First-principles data

AlGa3S6 in P1 was studied in PBEsol, where its computed band gap equals 1.90 eV.
MgZnSi2P4 in I-4, no. 82 (in the CdZnSi2P4 lattice) was studied in HSE06, where its computed E_g (direct) equals 2.101 eV.
VCoSi in F-43m, no. 216 was studied in HSE06, where its effective mass of electrons equals 0.39 mₑ.
Within HSE06, RbKZnO2 in I4mm, no. 107 is found to have a computed E_g (direct) of 3.329 eV.
ZrTiNi2Ge4 in P4mm, no. 99 (at p = 5 GPa) was studied in r2SCAN (remark: without LO-TO splitting), where its highest optical phonon frequency at Γ equals 288 cm^-1.
Within mBEEF, SnGe in P6_3mc, no. 186 (uniaxial strain ε = -1% along [0001]) is found to have a V/N of 28.8 Å3/atom.
Ba2Ag5YSe5S in Cm, no. 8 was studied in BEEF-vdW, where its hole eff. mass (directional harmonic avg.) equals 0.581 mₑ.
Au2ZnSiS4 in Pmn2_1, no. 31 (biaxially strained by -3.6% in the (001) plane, cell otherwise fixed) was studied in HSE06, where its computed E_g (direct) equals 2.378 eV.
Within LDA, GeSi9 in I-4 (remark: doubtful) is found to have an effective mass of electrons of 0.26 mₑ.
Within LAK, TaCuGe in P6_3/mmc, no. 194 (in the ZrCuGe lattice) is found to have a computed band gap of 0.00 eV.
RuFeO3 in Amm2 was studied in PBEsol (remark: not the ground state), where its E_form equals -0.92 eV atom⁻¹.
Within HSE06, TiIrGe in P6_3/mmc, no. 194 (remark: doubtful: it includes the strain energy of another functional's geometry) is found to have an E_form of -0.80 eV atom⁻¹.
Within HSE06, Ir5Pt in Cmmm (+2% biaxial strain in the (001) plane, other dimensions held) is found to have a DOS near E_F (about ±0.2 eV) of 0.848 states/eV per atom, a strain energy of 28.24 meV atom⁻¹ and a direction-averaged in-plane stress σ_ip (positive for tension) of 15.05 GPa.
Within PBEsol, Mg3Pt2Ag in P4/mmm, no. 123 is found to have a bulk resistivity at room temperature of 4.2 μΩ cm.
Within SOGGA, Nb3IrNi2 in P4/mmm, no. 123 is found to have a DOS near E_F (about ±0.4 eV) of 0.918 states/eV per atom.
Within r2SCAN, Cs3Au2Br in Immm, no. 71 is found to have a hole eff. mass (directional harmonic avg.) of 1.040 mₑ.
Na2Mg2PAs in P4mm, no. 99 was studied in LAK (remark: doubtful: the cell isn't fully relaxed), where its effective mass of electrons equals 0.70 mₑ.
PbTi2O5 in C2, no. 5 was studied in MACE-MPA-0 (machine-learned potential) (remark: without LO-TO splitting), where its highest optical phonon frequency at Γ equals 791 cm^-1.
Within PET-OMat-S (machine-learned potential), Sn3P4 in P-43m, no. 215 is found to have a K_0 of 39 GPa.
Within r2SCAN, MgLu3O in Pm-3m, no. 221 is found to have a K_0 of 81 GPa.
Cd2SSe in I-42d was studied in LDA, where its E_form equals -0.60 eV atom⁻¹.
Within AM05, ScLiGaAl in Pmmm, no. 47 is found to have an E_form of -0.38 eV atom⁻¹.
Within r2SCAN, L10 FePt is found to have a minimum optical phonon frequency ω_min at the Γ point (imaginary modes negative) of 162.5 cm^-1.
Within SevenNet-0 (machine-learned potential), NaMgBN2 in I-4m2, no. 119 is found to have a stiffness matrix element C44 of 5.71 GPa, a Poisson's ratio (Hill) of 0.427, a longitudinal wave speed c_L in a polycrystal of 6.838 km s⁻¹, a transverse wave speed c_T in a polycrystalline solid of 2.435 km s⁻¹ and a θ_D from elastic constants of 332.4 K.
AcHgO6I in P312, no. 149 (biaxially strained by +3% in the (0001) plane, cell otherwise fixed) was studied in AM05, where its computed E_g (direct) equals 1.365 eV.
Within r2SCAN, Re3Si4 in I4/mmm, no. 139 is found to have a computed band gap of 0.00 eV.
Within r2SCAN, NbRhNi in P63/mmc is found to have a DOS near E_F (about ±0.2 eV) of 0.515 states/eV per atom.
Within r2SCAN, antiperovskite Mn4N (at p = 6 GPa) is found to have a minimum optical phonon frequency ω_min at the Γ point (imaginary modes negative) of 169.1 cm^-1.
BaAg2TiF8 in P2/m, no. 10 (+1.5% equibiaxial strain in (100)) was studied in HSE06, where its computed band gap equals 3.92 eV.
Within PBEsol, Na2TaBiO6 in R3 (-0.8% biaxial strain in the (0001) plane) is found to have a minimum optical phonon frequency ω_min at the Γ point (imaginary modes negative) of 73.22 cm^-1, an orientationally averaged electronic relative permittivity ε_r,∞ of 5.869, a zero-frequency electronic refractive index (directional average) of 2.422 and a birefringence (n_e − n_o) of 0.059.
Within optPBE-vdW, ZrTi in P-6m2, no. 187 (superlattice period 3 + 3) is found to have a DOS near E_F (about ±0.4 eV) of 1.388 states/eV per atom.
α-GeTe in R3m, no. 160 (sheared by +3.6% between the [11-20] and [1-100] axes) was studied in PBEsol, where its minimum optical phonon frequency ω_min at the Γ point (imaginary modes negative) equals 68.29 cm^-1.